Computed values

clean (110) surface of tungsten, reaction [C4H9S]* + MoCp2H2 → H* + [C4H9S]MoH(C5H5)2 (MoCp2H2 = bis(cyclopentadienyl)dihydridomolybdenum) at a full inhibitor layer of butanethiol (bound by BuSH → C4H9S* + ½ H2; 6.1 per nm²), less one molecule per cell,, lateral cell area: 1.48 nm² | optB88-vdW//r²SCAN+rVV10 (remark: not checked against measurements; from a constrained structure, not a true saddle; the reference layer relaxed to a lower form; the top may be a constrained point on the way into the layer) | transition-state energy (relative to the separated reactants): 2.79 eV | activation barrier (from the adsorbed state): 3.52 eV
TiN (100), bare, reaction Y(MeCp)3 → Y(MeCp)2* + MeCp* (Y(MeCp)3 = tris(methylcyclopentadienyl)yttrium) at a full inhibitor layer of butanethiol (bound by BuSH → C4H9S* + ½ H2; 5.6 per nm²), lateral cell area: 1.78 nm² | optB88-vdW//r²SCAN+rVV10 (remark: not checked against measurements; a structure isn't fully relaxed; a surface atom is drawn up, over an unknown barrier; from a constrained structure, not a true saddle; its electronic state is in doubt; the reference layer relaxed to a lower form) | transition-state energy (relative to the separated reactants): 7.46 eV | activation barrier (from the adsorbed state): 8.22 eV | shift of the transition-state energy by the inhibitor (inhibited less uninhibited surface, each at its best site): 8.16 eV
clean (111) surface of copper, reaction Ta(NMe2)5 → Ta(NMe2)4* + NMe2* (Ta(NMe2)5 = pentakis(dimethylamido)tantalum) at a full inhibitor layer of aniline (bound by aniline → C6H6N* + ½ H2; 5.4 per nm²), lateral cell area: 1.48 nm² | rev-vdW-DF2//r²SCAN+rVV10 (remark: not checked against measurements; a higher saddle may lie on the way; a surface atom is drawn up, over an unknown barrier; an unconfirmed saddle) | transition-state energy (relative to the separated reactants): 2.06 eV | activation barrier (from the adsorbed state): 2.62 eV | shift of the transition-state energy by the inhibitor (inhibited less uninhibited surface, each at its best site): 1.69 eV
amorphous HfO2 with 6.7 OH per nm², reaction Hf(NMe2)4 → HfC8H24N4(H)* (in which the surface's O-H bond parts, with what it took from the surface in brackets; Hf(NMe2)4 = tetrakis(dimethylamido)hafnium) at a full inhibitor layer of dichlorodimethylsilane (bound by SiMe2Cl2 + H* → SiC2H6Cl* + HCl; 3.3 per nm²), less one molecule per cell,, 1.19 nm² cell | HSE06-D3(BJ)//r²SCAN+rVV10 (remark: not checked against measurements; one patch of a glass that a learned potential made) | transition-state energy (relative to the separated reactants): 0.03 eV | activation barrier (from the adsorbed state): 0.91 eV